First-principles data

otherwise Cl-terminated Si(001)-2×1, band of the antisymmetric As-Cl stretch of Cl bonded to As (one mode per cell) at the reacting site after the step AsCl3(g) → AsCl2* + Cl* (at the two atoms of one dimer (bare Si and bare Si)), 2.4 nm² surface cell / r2SCAN+rVV10 (remark: not checked against measurements; this method's intensities are noisy on Si and Ge, and weak ones by twofold or more; the product may have lower forms) / surface-normal component of the infrared intensity per cell 1.3 km/mol
α-cristobalite SiO2(101) with 4.9 single silanols per nm², band of the bend of CH bonded to two C and Hf (mixed with the Si-O stretch of OH bonded to Si; the 5th highest in wavenumber of 6 such; 2 modes per cell) at the reacting site after the step O-H* + HfCp(NMe2)3 → O-Hf(C5H5)(NMe2)2* + HNMe2, 1.6 nm² cell / DFT (PBEsol) (remark: not checked against measurements; the product may have lower forms; rough, from few k-points) / absolute IR intensity A per cell (E ∥ surface, both directions summed) 74 km/mol